Computed values

When a suspended (0001)-oriented film, 4.1 nm in thickness, of osmium (Os) in P63/mmc (conduction along [11-20] at 300 K, 19 atomic planes thick) is calculated with PBEsol + non-self-consistent spin-orbit coupling on rescaled r2SCAN geometries (remark: not checked against measurements; a lower magnetic state may have been missed), the Sharvin conductance per width G_Sh/W at a Fermi-level offset of -0.2 eV is 60.0 G₀/nm, the Sharvin conductance per width G_Sh/W at a Fermi-level offset of -0.1 eV is 60.6 G₀/nm, the Sharvin conductance per width G_Sh/W at a Fermi-level offset of +0.1 eV is 63.7 G₀/nm and the Sharvin conductance per width G_Sh/W at a Fermi-level offset of +0.2 eV is 64.9 G₀/nm. We ran RPBE on rescaled r2SCAN geometries on a suspended (10-10)-oriented film, 0.84 nm in thickness, of molybdenum phosphide (MoP) in P-6m2 (6 atomic layers thick, inequivalent surfaces, P termination on top, current in the [0001] direction at 300 K) (remark: not checked against measurements) and found that its Sharvin conductance per unit width is 8.25 G₀/nm, its conductance per unit cross-section in the ballistic limit is 0.756 ×10¹⁵ S/m², its (G_bal/A)/(G_bal/A)_bulk is 1.03 and its fraction of bulk conductivity at the same constant scattering time is 0.543. We ran RPBE on rescaled r2SCAN geometries on a suspended (111)-oriented film, 0.83 nm in thickness, of copper (Cu) in Fm-3m (conduction along [1-21] at 300 K, 4 atomic planes thick) (remark: not checked against measurements) and found that its Sharvin conductance per width G_Sh/W at a Fermi-level offset of -0.2 eV is 11.5 G₀/nm, its Sharvin conductance per width G_Sh/W at a Fermi-level offset of -0.1 eV is 11.6 G₀/nm, its Sharvin conductance per width G_Sh/W at a Fermi-level offset of +0.1 eV is 12.0 G₀/nm and its Sharvin conductance per width G_Sh/W at a Fermi-level offset of +0.2 eV is 12.1 G₀/nm. We ran r2SCAN on rescaled PBEsol geometries on a suspended (100)-oriented film, 1.21 nm in thickness, of cobalt (Co) in Fm-3m (conduction along [011] at 300 K, 7 atomic planes thick) (remark: not checked against measurements) and found that its Sharvin conductance per width G_Sh/W at a Fermi-level offset of -0.2 eV is 19.5 G₀/nm, its Sharvin conductance per width G_Sh/W at a Fermi-level offset of -0.1 eV is 19.4 G₀/nm, its Sharvin conductance per width G_Sh/W at a Fermi-level offset of +0.1 eV is 21.0 G₀/nm and its Sharvin conductance per width G_Sh/W at a Fermi-level offset of +0.2 eV is 21.5 G₀/nm. When a suspended (111)-oriented film, 0.24 nm in thickness, of elemental silver (Ag) in Fm-3m (1-atomic-layer slab, [1-21] transport direction, 300 K) is calculated with r²SCAN (remark: not checked against measurements), the Sharvin conductance per unit width is 2.89 G₀/nm, the conductance per unit cross-section in the ballistic limit is 0.946 ×10¹⁵ S/m², the (G_bal/A)/(G_bal/A)_bulk is 1.09 and the fraction of bulk conductivity at the same constant scattering time is 1.14. We ran r²SCAN on a suspended (110)-oriented film, 0.69 nm in thickness, of PtAl in P213 (conduction along [001] at 300 K, slab of 12 atomic layers cleaved to leave Al 0.65 Å above the underlying Al/Pt plane on each face) (remark: not checked against measurements) and found that its Sharvin conductance per width G_Sh/W at a Fermi-level offset of -0.2 eV is 4.55 G₀/nm, its Sharvin conductance per width G_Sh/W at a Fermi-level offset of -0.1 eV is 4.40 G₀/nm, its Sharvin conductance per width G_Sh/W at a Fermi-level offset of +0.1 eV is 4.63 G₀/nm and its Sharvin conductance per width G_Sh/W at a Fermi-level offset of +0.2 eV is 4.12 G₀/nm. When a suspended (110)-oriented film, 1.06 nm in thickness, of IrAl in Pm-3m (5 layers of atoms, upper face decorated with ordered chlorine adatoms (7.9 nm⁻²), J ∥ [1-10], T = 300 K) is calculated with r²SCAN (remark: not checked against measurements; the adsorbed atoms are so close that they probably repel and overlap), the Sharvin conductance per width G_Sh/W at a Fermi-level offset of -0.2 eV is 5.39 G₀/nm, the Sharvin conductance per width G_Sh/W at a Fermi-level offset of -0.1 eV is 5.14 G₀/nm, the Sharvin conductance per width G_Sh/W at a Fermi-level offset of +0.1 eV is 4.42 G₀/nm and the Sharvin conductance per width G_Sh/W at a Fermi-level offset of +0.2 eV is 3.93 G₀/nm. We ran r²SCAN on a suspended (100)-oriented film, 0.71 nm in thickness, of cobalt disilicide (CoSi2) in Fm-3m (thickness 5 atomic layers, two Si-terminated surfaces, plus an ordered top-side N adlayer, areal density 7.1 at./nm², T = 300 K, I ∥ [001]) (remark: not checked against measurements) and found that its Sharvin conductance per width G_Sh/W at a Fermi-level offset of -0.2 eV is 4.94 G₀/nm, its Sharvin conductance per width G_Sh/W at a Fermi-level offset of -0.1 eV is 4.81 G₀/nm, its Sharvin conductance per width G_Sh/W at a Fermi-level offset of +0.1 eV is 4.78 G₀/nm and its Sharvin conductance per width G_Sh/W at a Fermi-level offset of +0.2 eV is 4.74 G₀/nm. We ran PBEsol on rescaled r2SCAN geometries on a free-standing 0.8 nm thick (100) film of Al in Fm-3m (4 atomic layers, 300 K, current along [001]) (remark: not checked against measurements) and found that its Sharvin conductance per width G_Sh/W at a Fermi-level offset of -0.2 eV is 15.6 G₀/nm, its Sharvin conductance per width G_Sh/W at a Fermi-level offset of -0.1 eV is 16.2 G₀/nm, its Sharvin conductance per width G_Sh/W at a Fermi-level offset of +0.1 eV is 16.7 G₀/nm and its Sharvin conductance per width G_Sh/W at a Fermi-level offset of +0.2 eV is 16.9 G₀/nm. We ran r²SCAN on a suspended (110)-oriented film, 1.21 nm in thickness, of nickel monoaluminide (NiAl) in Pm-3m (6 layers of atoms, upper face decorated with ordered nitrogen adatoms (8.6 nm⁻²), J ∥ [1-10], T = 300 K) (remark: not checked against measurements; the adsorbed layer is unstable against desorbing as molecules) and found that its Sharvin conductance per unit width is 8.24 G₀/nm, its conductance per unit cross-section in the ballistic limit is 0.526 ×10¹⁵ S/m², its (G_bal/A)/(G_bal/A)_bulk is 0.511, its fraction of bulk conductivity at the same constant scattering time is 0.279 and its ballistic conductance normalized to the clean-film value in the same crystallographic direction is 0.601. We ran PBEsol + non-self-consistent spin-orbit coupling on rescaled r2SCAN geometries on a suspended (111)-oriented film, 1.19 nm in thickness, of gold (Au) in Fm-3m (conduction along [10-1] at 300 K, 5 atomic planes thick) (remark: not checked against measurements) and found that its Sharvin conductance per width G_Sh/W at a Fermi-level offset of -0.2 eV is 14.0 G₀/nm, its Sharvin conductance per width G_Sh/W at a Fermi-level offset of -0.1 eV is 14.1 G₀/nm, its Sharvin conductance per width G_Sh/W at a Fermi-level offset of +0.1 eV is 14.6 G₀/nm and its Sharvin conductance per width G_Sh/W at a Fermi-level offset of +0.2 eV is 14.7 G₀/nm. When a free-standing 0.67 nm thick (111) film of Ir in Fm-3m (3 atomic layers, with 7.8 Cl atoms/nm² adsorbed in an ordered layer on the top face, 300 K, current along [10-1]) is calculated with RPBE on rescaled r2SCAN geometries (remark: not checked against measurements; the adsorbed atoms are so close that they probably repel and overlap), the Sharvin conductance per unit width is 13.2 G₀/nm, the conductance per unit cross-section in the ballistic limit is 1.52 ×10¹⁵ S/m², the (G_bal/A)/(G_bal/A)_bulk is 0.761, the fraction of bulk conductivity at the same constant scattering time is 0.527 and the ballistic conductance normalized to the clean-film value in the same crystallographic direction is 0.732. We ran PBEsol on rescaled r2SCAN geometries on a suspended (110)-oriented film, 4.01 nm in thickness, of molybdenum (Mo) in Im-3m (conduction along [1-1-1] at 300 K, 18 atomic planes thick) (remark: not checked against measurements) and found that its Sharvin conductance per width G_Sh/W at a Fermi-level offset of -0.2 eV is 62.5 G₀/nm, its Sharvin conductance per width G_Sh/W at a Fermi-level offset of -0.1 eV is 64.0 G₀/nm, its Sharvin conductance per width G_Sh/W at a Fermi-level offset of +0.1 eV is 70.8 G₀/nm and its Sharvin conductance per width G_Sh/W at a Fermi-level offset of +0.2 eV is 77.1 G₀/nm. When a suspended (010)-oriented film, 0.18 nm in thickness, of dinickel silicide (Ni2Si) in Pnma (1-atomic-layer slab, [100] transport direction, 300 K) is calculated with PBEsol on rescaled r2SCAN geometries (remark: not checked against measurements), the Sharvin conductance per width G_Sh/W at a Fermi-level offset of -0.2 eV is 3.26 G₀/nm, the Sharvin conductance per width G_Sh/W at a Fermi-level offset of -0.1 eV is 3.18 G₀/nm, the Sharvin conductance per width G_Sh/W at a Fermi-level offset of +0.1 eV is 3.34 G₀/nm and the Sharvin conductance per width G_Sh/W at a Fermi-level offset of +0.2 eV is 3.73 G₀/nm. When a free-standing 2.95 nm thick (110) film of RhAl in Pm-3m (14 atomic layers, 300 K, current along [1-10]) is calculated with PBEsol on rescaled r2SCAN geometries (remark: not checked against measurements), the Sharvin conductance per unit width is 13.9 G₀/nm, the conductance per unit cross-section in the ballistic limit is 0.367 ×10¹⁵ S/m², the (G_bal/A)/(G_bal/A)_bulk is 0.869 and the fraction of bulk conductivity at the same constant scattering time is 0.758. When a suspended (001)-oriented film, 0.84 nm in thickness, of nickel monosilicide (NiSi) in Pnma (12 atomic layers, Si termination top and bottom, bulk-truncated d_12(Si–Ni) = 0.59 Å, ordered N adatoms (5.9 nm⁻²) on the top face only, 300 K, I ∥ [100]) is calculated with PBEsol on rescaled r2SCAN geometries (remark: not checked against measurements), the Sharvin conductance per width G_Sh/W at a Fermi-level offset of -0.2 eV is 4.06 G₀/nm, the Sharvin conductance per width G_Sh/W at a Fermi-level offset of -0.1 eV is 4.67 G₀/nm, the Sharvin conductance per width G_Sh/W at a Fermi-level offset of +0.1 eV is 4.55 G₀/nm and the Sharvin conductance per width G_Sh/W at a Fermi-level offset of +0.2 eV is 5.16 G₀/nm. When a free-standing 1.1 nm thick (111) film of Rh in Fm-3m (5 atomic layers, with 8 Cl atoms/nm² adsorbed in an ordered layer on the top face, 300 K, current along [1-21]) is calculated with PBEsol on rescaled r2SCAN geometries (remark: not checked against measurements; the adsorbed atoms are so close that they probably repel and overlap), the Sharvin conductance per width G_Sh/W at a Fermi-level offset of -0.2 eV is 23.7 G₀/nm, the Sharvin conductance per width G_Sh/W at a Fermi-level offset of -0.1 eV is 22.3 G₀/nm, the Sharvin conductance per width G_Sh/W at a Fermi-level offset of +0.1 eV is 21.5 G₀/nm and the Sharvin conductance per width G_Sh/W at a Fermi-level offset of +0.2 eV is 22.1 G₀/nm. We ran PBEsol + non-self-consistent spin-orbit coupling on rescaled r2SCAN geometries on a free-standing 1.78 nm thick (10-10) film of TaN in P-6m2 (14 atomic layers, unlike faces with the top one Ta-terminated, 300 K, current along [1-210]) (remark: not checked against measurements) and found that its Sharvin conductance per unit width is 9.04 G₀/nm, its conductance per unit cross-section in the ballistic limit is 0.395 ×10¹⁵ S/m², its (G_bal/A)/(G_bal/A)_bulk is 20.8 and its fraction of bulk conductivity at the same constant scattering time is 22.3. When a suspended (100)-oriented film, 2.9 nm in thickness, of copper dialuminide (CuAl2) in I4/mcm ([001] transport at 300 K, 29-atomic-layer slab with two Al-terminated surfaces, each cleaved 1.09 Å above the underlying Al layer) is calculated with RPBE on rescaled r2SCAN geometries (remark: not checked against measurements), the Sharvin conductance per unit width is 34.3 G₀/nm, the conductance per unit cross-section in the ballistic limit is 0.900 ×10¹⁵ S/m², the (G_bal/A)/(G_bal/A)_bulk is 0.797 and the fraction of bulk conductivity at the same constant scattering time is 0.649. We ran PBEsol on rescaled r2SCAN geometries on a suspended (100)-oriented film, 0.67 nm in thickness, of trimolybdenum silicide (Mo3Si) in Pm-3n (5-atomic-layer film at 300 K, mixed Mo–Si termination at each surface, current flow along the less conducting <100> direction in the film plane) (remark: not checked against measurements) and found that its Sharvin conductance per width G_Sh/W at a Fermi-level offset of -0.2 eV is 6.53 G₀/nm, its Sharvin conductance per width G_Sh/W at a Fermi-level offset of -0.1 eV is 7.04 G₀/nm, its Sharvin conductance per width G_Sh/W at a Fermi-level offset of +0.1 eV is 7.19 G₀/nm and its Sharvin conductance per width G_Sh/W at a Fermi-level offset of +0.2 eV is 7.78 G₀/nm. We ran PBEsol + non-self-consistent spin-orbit coupling on a suspended (111)-oriented film, 2.26 nm in thickness, of platinum (Pt) in Fm-3m (conduction along [1-21] at 300 K, 10 atomic planes thick) (remark: not checked against measurements) and found that its Sharvin conductance per unit width is 43.5 G₀/nm, its conductance per unit cross-section in the ballistic limit is 1.49 ×10¹⁵ S/m², its (G_bal/A)/(G_bal/A)_bulk is 0.840 and its fraction of bulk conductivity at the same constant scattering time is 0.728. We ran r²SCAN on a suspended (100)-oriented film, 0.66 nm in thickness, of niobium metal (Nb) in Im-3m (conduction along [011] at 300 K, 4 atomic planes thick) (remark: not checked against measurements; magnetic here, unlike the bulk, perhaps spuriously; functionals differ widely on its moments) and found that its Sharvin conductance per width G_Sh/W at a Fermi-level offset of -0.2 eV is 10.3 G₀/nm, its Sharvin conductance per width G_Sh/W at a Fermi-level offset of -0.1 eV is 9.54 G₀/nm, its Sharvin conductance per width G_Sh/W at a Fermi-level offset of +0.1 eV is 8.48 G₀/nm and its Sharvin conductance per width G_Sh/W at a Fermi-level offset of +0.2 eV is 8.24 G₀/nm. When a suspended (111)-oriented film, 1.12 nm in thickness, of ruthenium aluminide (RuAl) in Pm-3m (thickness 13 atomic layers, two Al-terminated surfaces, plus an ordered top-side H adlayer, areal density 6.5 at./nm², T = 300 K, I ∥ [1-21]) is calculated with RPBE on rescaled r2SCAN geometries (remark: not checked against measurements), the Sharvin conductance per width G_Sh/W at a Fermi-level offset of -0.2 eV is 12.2 G₀/nm, the Sharvin conductance per width G_Sh/W at a Fermi-level offset of -0.1 eV is 11.9 G₀/nm, the Sharvin conductance per width G_Sh/W at a Fermi-level offset of +0.1 eV is 10.2 G₀/nm and the Sharvin conductance per width G_Sh/W at a Fermi-level offset of +0.2 eV is 9.16 G₀/nm. When a free-standing 4.97 nm thick (0001) film of WC in P-6m2 (35 atomic layers, both faces W-terminated, 300 K, current along [1-100]) is calculated with PBEsol on rescaled r2SCAN geometries (remark: not checked against measurements), the Sharvin conductance per width G_Sh/W at a Fermi-level offset of -0.2 eV is 26.4 G₀/nm, the Sharvin conductance per width G_Sh/W at a Fermi-level offset of -0.1 eV is 23.7 G₀/nm, the Sharvin conductance per width G_Sh/W at a Fermi-level offset of +0.1 eV is 18.5 G₀/nm and the Sharvin conductance per width G_Sh/W at a Fermi-level offset of +0.2 eV is 16.4 G₀/nm.